First-principles data

formula, space group, theory, result
Sb2OF8, No. 13, r2SCAN+rVV10, number of electrons in occupied 5s states per Sb atom 0.6; centre of gravity of the occupied Sb 5s states with respect to the top of the valence band -7.77 eV; number of electrons in occupied 5p states per Sb atom 0.9; centre of gravity of the occupied Sb 5p states with respect to the top of the valence band -4.28 eV; number of electrons in occupied 2p states per O atom 5.1; centre of gravity of the occupied O 2p states with respect to the top of the valence band -1.39 eV
C5H5NO4S, No. 19, r2SCAN+rVV10, number of electrons in occupied 2p states per C atom 2.7; centre of gravity of the occupied C 2p states with respect to the top of the valence band -4.84 eV; number of electrons in occupied 1s states per H atom 0.6; centre of gravity of the occupied H 1s states with respect to the top of the valence band -6.35 eV; number of electrons in occupied 2p states per O atom 4.8; centre of gravity of the occupied O 2p states with respect to the top of the valence band -2.77 eV
Ca(VO)2(PO4)2·4H2O, No. 1, r2SCAN+U, number of electrons in occupied 3d states per V atom 3.0; centre of gravity of the occupied V 3d states with respect to the top of the valence band -3.48 eV; number of electrons in occupied 1s states per H atom 0.4; centre of gravity of the occupied H 1s states with respect to the top of the valence band -8.59 eV; number of electrons in occupied 3p states per P atom 1.0; centre of gravity of the occupied P 3p states with respect to the top of the valence band -6.57 eV
Mn2Co3Ge, No. 65, DFT-r2SCAN, number of electrons in occupied 4p states per Ge atom 3.2; band center ε_4p − E_F of occupied Ge states -4.49 eV
EuIr2Si2, No. 139, DFT-r2SCAN, number of electrons in occupied 3p states per Si atom 2.7; band center ε_3p − E_F of occupied Si states -4.31 eV
Y2GaTe, No. 63, r2SCAN+rVV10, number of electrons in occupied 4d states per Y atom 2.1; band center ε_4d − E_F of occupied Y states -2.31 eV; number of electrons in occupied 4s states per Ga atom 1.1; band center ε_4s − E_F of occupied Ga states -6.19 eV; number of electrons in occupied 4p states per Ga atom 2.4; band center ε_4p − E_F of occupied Ga states -1.86 eV
Nb15MoO41, No. 5, DFT-r2SCAN, number of electrons in occupied 4d states per Nb atom 2.5; band center ε_4d − E_F of occupied Nb states -3.71 eV; number of electrons in occupied 4d states per Mo atom 3.4; band center ε_4d − E_F of occupied Mo states -4.17 eV; number of electrons in occupied 2p states per O atom 4.8; band center ε_2p − E_F of occupied O states -2.41 eV
V6CS2, No. 12, DFT-r2SCAN, number of electrons in occupied 3d states per V atom 4.0; band center ε_3d − E_F of occupied V states -2.37 eV; number of electrons in occupied 2p states per C atom 3.4; band center ε_2p − E_F of occupied C states -4.69 eV; number of electrons in occupied 3p states per S atom 4.4; band center ε_3p − E_F of occupied S states -6.91 eV
LaAuAl, P-6m2, DFT-r2SCAN, number of electrons in occupied 5d states per La atom 2.2; band center ε_5d − E_F of occupied La states -2.40 eV; number of electrons in occupied 4f states per La atom 0.2; band center ε_4f − E_F of occupied La states -1.69 eV; number of electrons in occupied 5d states per Au atom 9.5; band center ε_5d − E_F of occupied Au states -5.01 eV
YMg2GeN, P4/mmm, DFT-r2SCAN, number of electrons in occupied 4d states per Y atom 2.1; band center ε_4d − E_F of occupied Y states -3.38 eV; number of electrons in occupied 4s states per Ge atom 1.5; band center ε_4s − E_F of occupied Ge states -8.79 eV; number of electrons in occupied 4p states per Ge atom 3.8; band center ε_4p − E_F of occupied Ge states -2.44 eV
Ba2CuAs2, No. 12, r2SCAN+rVV10, number of electrons in occupied 5p states per Ba atom 6.0; band center ε_5p − E_F of occupied Ba states -13.94 eV; number of electrons in occupied 3d states per Cu atom 9.8; band center ε_3d − E_F of occupied Cu states -3.30 eV; number of electrons in occupied 4s states per As atom 1.8; band center ε_4s − E_F of occupied As states -10.58 eV
NiPt, No. 12, DFT-r2SCAN, number of electrons in occupied 3d states per Ni atom 8.7; band center ε_3d − E_F of occupied Ni states -2.12 eV; number of electrons in occupied 5d states per Pt atom 9.0; band center ε_5d − E_F of occupied Pt states -3.74 eV
IrVTe4, No. 31, r2SCAN+rVV10, number of electrons in occupied 5p states per Te atom 4.2; band center ε_5p − E_F of occupied Te states -3.12 eV
YAgAu4Al2, No. 166, DFT-r2SCAN, number of electrons in occupied 4d states per Y atom 2.0; band center ε_4d − E_F of occupied Y states -2.60 eV; number of electrons in occupied 4d states per Ag atom 9.8; band center ε_4d − E_F of occupied Ag states -4.86 eV; number of electrons in occupied 5d states per Au atom 9.6; band center ε_5d − E_F of occupied Au states -5.15 eV
Zr2Rh3Zn2, C2/m, DFT-r2SCAN, number of electrons in occupied 4d states per Zr atom 3.0; band center ε_4d − E_F of occupied Zr states -2.84 eV; number of electrons in occupied 4d states per Rh atom 8.4; band center ε_4d − E_F of occupied Rh states -2.82 eV; number of electrons in occupied 3d states per Zn atom 10; band center ε_3d − E_F of occupied Zn states -7.34 eV
MnTaVO6, P-31c, r2SCAN+U, number of electrons in occupied 2p states per O atom 4.9; centre of gravity of the occupied O 2p states with respect to the top of the valence band -3.47 eV